Computed values

compound & symmetry & functional & rigidity modulus [GPa] & Young's modulus E [GPa] & negative ratio of transverse to axial strain & density [g/cm³] & B [GPa] & universal elastic anisotropy index \\
\hline
GaAg$_{2}$Mg$_{3}$ & #123 & r2SCAN & 24.7 & 65.7 & 0.33 & 5.45 & 64.7 & 5.5 \\